First-principles data

compound & space group & case & theory & remark & result \\
\hline
orthorhombic SnAg2MgTe4 & Ama2 & - & PBE0-1/3 & doubtful: it includes the strain energy of another functional's geometry & relative energy vs. I-4 ordering 9.255 meV/atom \\
cubic BiHgBaK & F-43m & - & DFT-HSE06 & - & atomic volume 37.7 Å^3/atom \\
rhombohedral Ca2NCl & R-3m & - & PET-OMat-S (machine-learned potential) & - & atomic volume 19.4 Å^3/atom \\
monoclinic C4H9N5 & C2/c & -1.5% (001) biaxial strain, out-of-plane dimension fixed & SG4 & - & calculated direct gap E_g,dir 5.153 eV \\
orthorhombic AlGa4InN6 & Pmm2 & - & DFT-HSE06 & - & strong-absorption onset (α = 10 μm⁻¹) 4.198 eV; R at 589 nm 14.97 %; refractive index at a wavelength of 589 nm 2.262; optical extinction coefficient at a wavelength of 589 nm 0.000; refractive index at a wavelength of 193 nm 2.649; optical extinction coefficient at a wavelength of 193 nm 0.466 \\
orthorhombic CoAu2GeS4 & Pmn21 & - & DFT-PBEsol & not the ground state & electronic DOS in a window of about ±0.4 eV centered on the Fermi energy 0.588 states/eV per atom; spin polarization around the Fermi energy -23.20 %; largest atomic spin magnetic moment 1.292 Bohr magnetons \\
ScIn3C3 & P63/mmc & - & DFT-r2SCAN & - & CBM effective mass 0.11 mₑ \\
monoclinic C7H5P & Pc & -0.5% uniaxial strain parallel to [010] & r²SCAN+D3(BJ) & - & calculated energy gap 2.98 eV \\